At the DFT (r2SCAN) level, substitutional Os on the Rh site at the (111) intrinsic stacking fault in Rh [Fm3̄m] (remark: not checked against measurements) shows an E_seg at the site nearest the fault plane, negative for binding of -0.067 eV.
At the DFT (PBEsol) level, a substitutional Rh atom (Rh_C) in C [Fd3̄m] (q = +1) (remark: from a small supercell, whose images affect the defect strongly) shows a d_Rh–C (4 nearest C) of 1.82 angstrom and a radial force constant k_r between Rh and each of its 4 nearest C neighbours of 29.3 eV/Å².
At the r2SCAN (VASP) level, As_Si at the ESF on the (111) plane in Si [Fd3̄m] (q = 0, incl. its charge carrier as under heavy doping, this site minus the bulk site) (remark: not checked against measurements) shows a site energy at 1.2 Å from the fault center (cubic stacking) of 0.007 eV, a site energy at 2.0 Å from the fault center (hexagonal stacking) of 0.000 eV, a site energy at 4.3 Å from the fault center (hexagonal stacking) of -0.004 eV, a site energy at 5.1 Å from the fault center (cubic stacking) of -0.011 eV and a site energy at 13.8 Å from the fault center (cubic stacking) of 0.001 eV.
According to r2SCAN ΔSCF on r2SCAN+rVV10 geometries, a surface O atom (bonded to Si, and to Hf of the adsorbate; 0.3 Å below the adsorbate-free surface's top heavy atom) beside the adsorbed product of the step O-HfI3* + H2O → O-HfI2(OH)* + HI (earlier: HfI4 binds at O-H and loses I as HI) on α-cristobalite SiO2(101) with 4.9 single silanols per nm² (coverage 0.61 per nm²) (remark: its lab check passed, but had no case like this; the product may have lower forms) has an O 1s binding energy (referenced to the vacuum level of the adsorbate-free surface, calibrated to one measured line) of 537.23 eV, an E_B(O 1s) − E_B(substrate O 1s) of -0.74 eV, an O 1s BE shift from the substrate line (initial-state part only) of 0.03 eV and a ΔBE_final(O 1s) vs. substrate peak of -0.77 eV.
According to hybrid DFT (HSE06), the Ni interstitial (Niᵢ) in zinc-blende AsGa (uncharged) has a d_Ni–As (3 nearest As) of 2.39 angstrom, a radial force constant k_r between Ni and each of its 3 nearest As neighbours of 3.2 eV/Å², a d_Ni–Ga (3 nearest Ga) of 2.41 angstrom and a radial force constant k_r between Ni and each of its 3 nearest Ga neighbours of 2.8 eV/Å².
At the B3LYP-D4/C-PCM level, the first transition state in the aqueous cleavage of the Si-N bond of Si(OSiH3)(NH2)2-NHSiH3 (a cluster model of silicon oxynitride) by HF with H3O⁺ (3 further explicit waters, etchant at 1 mol/L, its parts already together, associative path; at this point: Si-F forms and H transfer) shows a distance between the central Si and the leaving N of 1.695 angstrom, an imag. freq. (abs. value) of 142 cm-1, a forming Si–F bond distance of 2.418 angstrom and an entering group–reaction centre–leaving group angle of 80 degrees.
According to DFT (r2SCAN), C interstitial migration in cubic O₃Sc₂ (path: the lowest for long-range travel, charge +4) (remark: not checked against measurements) has a migration energy ΔE_m of 1.94 eV.
At the B2GP-PLYP-D3(BJ)//ωB97X-D3(BJ) level, the gas-phase dissociative ionization e⁻ + ZnEt(NEtMe) → ZnEt⁺ + NEtMe + 2 e⁻ (remark: not checked against measurements) shows a minimum energy thermochemically required for the reaction at 0 K of 9.90 eV.
At the hybrid DFT (HSE06) level, interstitial N (Nᵢ) in β-N₄Si₃ (charge -2, spin 1/2, about C1 symmetry, nucleus: Si with 5 N at 1.76 to 1.86 Å, 1.76 Å from the atom with the most spin) (remark: this charge is never the stable one; the isotropic part lacks core polarization) shows a ²⁹Si principal hyperfine coupling constant (smallest in magnitude) of 27.2 MHz, an intermediate-magnitude principal value of the ²⁹Si hyperfine tensor of 28.7 MHz and a ²⁹Si A-tensor eigenvalue of greatest magnitude of 29.9 MHz.
In the lab, Ir (Fm-3m) shows a = 3.839 Å (cubic). According to RPBE, fcc Ir has a lattice parameter a of 3.886 angstrom.
According to RPBE//r2SCAN+rVV10, the etch step (*Ge)(*GeH)(*Si)SiH + HF(g) + HF(g) → (*Ge)(*GeH)(*Si)SiF + HF(g) + H2(g) (HF replacing H, with a second HF as the proton's relay) on Si0.5Ge0.5(100)-(2×1), with one H on each dimer atom (at a site where one Si atom starts bonded to H at 1.49, Si at 2.36, Ge at 2.40, Ge at 2.45 Å, 1.22 nm² cell) (remark: not checked against measurements; one random arrangement of the alloy) has a coadsorption energy of the two molecules before reaction (negative = bound) of -0.02 eV, an energy change of reaction, separated reactants to products after desorption of -0.87 eV, a reaction energy to the adsorbed products, referenced to the separated reactants, excluding desorption of -0.90 eV and a total desorption energy of both gaseous products of 0.03 eV.
At the r2SCAN with half a core hole level, an O atom (neighbours Ga at 1.81 Å (which has 4 O), Zn at 2.01 Å (4 O), In at 2.17 Å (6 O)) in amorphous 1:3:2 indium-gallium-zinc oxide (pristine structure from quench run 1, 1 eV line broadening, absolute energy scale set by the measured peak of ZnO) (remark: not checked against measurements; a learned potential made the glass) shows an absolute height of the 1st of 3 peaks in the oxygen K-edge absorption spectrum of 1.00 Mb, an O K-edge XAS peak cross-section (peak 2 of 3) of 0.70 Mb and an O K-edge XANES peak cross-section (peak 3 of 3) of 1.01 Mb.
At the HSE06-D3(BJ)//r2SCAN+rVV10 level, an inhibitor layer of aniline (bound by aniline → C6H6N* + H*) on bare a-Al₂O₃ (simulation cell cross-section 1.11 nm²) (remark: r2SCAN+rVV10 missed its lab check on layers' densities and losses; one patch of a glass that a learned potential made) shows a saturation coverage θ_sat (filled until no sites remain or further molecules gain over 0.7 eV less than the first) of 2.7 molecules per nm².
At the DFT (r2SCAN) level, a Ba atom occupying an Y lattice site (Ba_Y) in C-type O₃Y₂ (lattice site of multiplicity 8 and Wyckoff letter a, bonded to 6 O, bond lengths averaging 2.28 Å) shows a N_unpaired (q = 0) of 1 and a N_unpaired (q = -1) of 0.0.
At the PBE0-D3(BJ)//ωB97X-D3(BJ) level, the gas-phase dissociative ionization e⁻ + Al(MeCp)Me → Al(MeCp) + CH3⁺ + 2 e⁻ (remark: not checked against measurements) shows a minimum energy thermochemically required for the reaction at 0 K of 11.12 eV.
According to RPBE on rescaled rev-vdW-DF2 geometries, one Br atom filling a single Ni vacancy 5.0 Å beneath the Ni/Si-terminated (010) facet of NiSi (unit cell with b < a < c) (remark: the same calculation in rev-vdW-DF2 missed its lab check on pure metals; metastable, as a structure with a displaced host atom lies lower) has an energy to replace nickel with bromine, using ferromagnetic solid nickel and gas-phase HBr minus ½ H₂ as reservoirs of 5.95 eV.